Crystal  Space group  Case  Theory  Remark  Result
SiC  P63mc, No. 186  one S atom replacing one Si atom at the (0001)-plane stacking fault SF(4,1), 4H stacking, Zhdanov numbers ordered toward the Si-polar face, net charge 0, vs. its bulk k site  r²SCAN (VASP)  not checked against measurements; a lower structure may be missing  site energy at 0.3 Å from the fault center toward the cation face (cubic stacking) -0.130 eV; relative defect energy ΔE at a cubic (k) site 2.2 Å from the fault mid-plane towards the anion-polar face -0.085 eV; relative energy of the site with local hexagonal stacking 2.8 Å from the fault midplane on the cation-face side -0.012 eV; relative defect energy ΔE at a cubic (k) site 4.7 Å from the fault mid-plane towards the anion-polar face -0.035 eV; relative energy of the site with local hexagonal stacking 10.4 Å from the fault midplane on the cation-face side 0.021 eV
Ge  P63/mmc, No. 194  Ge-site Ga substitution at the I3 (T2) fault lying in the (0001) plane, charge q = -1, vs. the same site in the bulk crystal  HSE06 on r²SCAN geometries (VASP)  not checked against measurements  E_seg (hexagonal stacking, 1.2 Å from the fault midplane) -0.005 eV; E_seg (cubic stacking, 2.1 Å from the fault midplane) 0.001 eV; E_seg (hexagonal stacking, 5.3 Å from the fault midplane) -0.007 eV
GaAs  F-43m, No. 216  vacant As site at the coherent twin boundary lying on the (111) plane, rotation-type twin, net charge +1, vs. the equivalent bulk site on whichever side of the polar fault is lower in energy  HSE06 on r²SCAN geometries (VASP)  not checked against measurements; uncertain by about 0.005 eV from the potential step across the fault  relative energy of the site with local hexagonal stacking 1.2 Å from the fault midplane on the cation-face side -0.039 eV; relative defect energy ΔE at a cubic (k) site 2.1 Å from the fault mid-plane towards the anion-polar face -0.045 eV